Computed values

TPSS gives SnCuBi2 (C2/m, monoclinic) (P = 0.5 GPa) a density of states within about 0.2 eV of the Fermi energy of 0.533 states/eV per atom and a Fermi velocity averaged over the Fermi surface of 9.361 10⁵ m/s.